First-principles data

Ti2FeRh (space group Fm-3m); PBEsol+SOC; magnetic moment 0.14 μB per atom
Nb2Ta2Co6AgIr (space group R3m), (2+2) SL; DFT (PBEsol); magnetic moment 0.11 μB per atom
Y6ZnCdN2 (space group Pmma), (2+2) SL; r2SCAN meta-GGA; formation energy -0.85 eV per atom
ditantalum silicide (Ta2Si) (space group I4/mcm); r2SCAN meta-GGA; lattice constant a 6.172 Å; lattice constant c 5.044 Å; density 13.48 g/cm³; mean distance to the nearest neighbour 2.595 Å; mean distance from Ta to its 15 nearest neighbours 3.016 Å; vs measured: a = 6.157, c = 5.039 Å (Al2Cu type, tetragonal), density = 13.54 g/cm³ (X-ray)
NiPtZn6 (space group P4/nmm), (2+2) SL; optB88-vdW; calculated band gap 0.00 eV
FeNiPd3Au (space group Pmma), (2+2) SL; EAM (force field); shear modulus (Hill average) 48.91 GPa; Young's modulus (Hill average) 134.2 GPa; Poisson's ratio (Hill average) 0.372; longitudinal speed of sound in a polycrystal 4.406 km/s; transverse speed of sound in a polycrystal 1.987 km/s; elastic Debye temperature 276.2 K
CoPdGe2 (space group Pmc21), (1+1) SL; HISS; density of states within about 0.4 eV of the Fermi level 0.146 states/eV per atom
BaLaCuS3 (space group P21/m); HSE06 hybrid DFT; calculated band gap 1.84 eV